Computed values

bare Rh(111), surface Rh atom (bonded to 9 Rh, and to F of the adsorbate; level with the adsorbate-free surface's top heavy atom; one of 2 alike) beside intact adsorbed TaF5, coverage 1.01 per nm²
functional: r2SCAN ΔSCF on r2SCAN+rVV10 geometries
remark: its lab check passed, but had no case like this
core-level Rh 3d5/2 binding energy (from the Fermi level, calibrated to one measured line): 306.98 eV
core-level Rh 3d5/2 binding-energy shift (relative to the substrate's own line): -0.24 eV
initial-state part of the Rh 3d5/2 shift (relative to the substrate's own line): -0.27 eV
final-state (screening) part of the Rh 3d5/2 shift (relative to the substrate's own line): 0.03 eV

beta-silicon nitride, P–C defect pair (P_Si–C_N), most favourable atomic arrangement for each defect charge
functional: DD-r2SCAN
remark: the pair may not be bound; not checked against measurements
transition level above valence band (0/-2): 5.44 eV
pressure coefficient of the transition level's height above the valence band (0/-2): 18 meV/GPa
pressure coefficient of the transition level's depth below the conduction band (0/-2): -4 meV/GPa

gas-phase ion-pair formation e⁻ + MgH(NHMe) → MgH⁻ + NHMe⁺ (rearranged) + e⁻
functional: B2GP-PLYP-D3(BJ)//ωB97X-D3(BJ)
remark: not checked against measurements
thermochemical threshold energy at 0 K: 8.44 eV

hydroxylated α-cristobalite SiO2(101) (single silanols, 4.9 OH/nm²), band of the N-H stretch of NH bonded to Hf and N (one mode per cell) at the reacting site after the step O-HfCl3* + N2H4 → O-HfCl2(NHNH2)* + HCl (earlier: HfCl4 binds at O-H and loses Cl as HCl), 1.6 nm² supercell
functional: rev-vdW-DF2
remark: not checked against measurements; the product may have lower forms
infrared intensity (per cell, field normal to the surface): 2.7 km/mol